Calculated properties

Formula, Space group, Case, Theory, Remark, Result
IrSn2, Fm-3m, "Na substituting for Ir, 1 in 8", HSEsol, -, DOS near EF (about ±0.4 eV) 0.269 states/eV per atom
GaAl2N3, No. 71, -, DFT (PBEsol), -, average volume per atom 8.7 A^3/atom
Zr4TaNb4V3N4, I4mm, -, SevenNet-l3i5 (machine-learned potential), -, average volume per atom 14.8 A^3/atom
ZrTaCSn, P-3m1, -, hybrid DFT (HSE06), doubtful: it includes the strain energy of another functional's geometry, enthalpy of formation -0.69 eV per atom